Compound  Space group  Case  Theory  Remark  Surface energy [J m⁻²]
Ca5Mg4Y  P4/mmm, #123  (1 0 1) facet, 15.2 Å film  hybrid DFT (HSE06)  doubtful: it includes the strain energy of another functional's geometry  0.67
Mg3RhPt2In3  P-62m, #189  (10-10) facet, 6.7 Å film  PET-OMat-S (machine-learned potential)  -  1.00
CrAsTe  Pca2_1, #29  (1 0 0) facet, 6.3 Å film  SCAN+rVV10  doubtful: it includes the strain energy of another functional's geometry  0.80
InGa3Al2N6  P31m, #157  (10-10) facet, 9.6 Å film  N12-SX  doubtful: it includes the strain energy of another functional's geometry  2.05
MoPt2  Immm, #71  (1 0 0) facet, 5.5 Å film  vdW-DF3-opt1  doubtful: it includes the strain energy of another functional's geometry  2.51
Ba2NiP  R3m  (11-20) surface, 8.2 Å film  hybrid DFT (HSE06)  doubtful: it includes the strain energy of another functional's geometry  0.42
Hf2Nb2Zn  I4/mmm, #139  (1 1 0) facet, 9.4 Å film  DFT (LDA)  doubtful: it includes the strain energy of another functional's geometry  2.12
TiSn2  Fddd, #70  (0 1 0) facet, 7.3 Å film  DFT (PBEsol)  -  1.09
NbNiAs  Pnma, #62  (0 0 1) facet, 7.2 Å film  SG4  doubtful: it includes the strain energy of another functional's geometry  2.15
AgGeSiP3  Cm, #8  (0 1 0) facet, 7.5 Å film  r2SCAN+SOC  doubtful: it includes the strain energy of another functional's geometry  0.69
Zn3S2Te  Imm2, #44  (1 0 0) facet, 9.9 Å film  Stillinger-Weber (force field)  -  0.95
NbV5  P-3m1, #164  (10-10) facet, 14.8 Å film  DFT (r2SCAN)  -  2.78
Zr5MnSb2  I4/mcm, #140  (1 0 1) facet, 12.2 Å film  DFT (LDA)  doubtful: it includes the strain energy of another functional's geometry  1.83
SrSnS2F  P4/nmm, #129  (1 0 0) facet, 7.8 Å film  PET-MAD-S 1.6 (machine-learned potential)  -  0.46
Ta5Mo4Ni  P4/mmm, #123  (1 0 1) facet, 9.4 Å film  HSE12s  doubtful: it includes the strain energy of another functional's geometry  3.37
Hg2SiS4  I-42m, #121  (1 0 1) facet, 10.1 Å film  PET-OMat-S (machine-learned potential)  -  0.09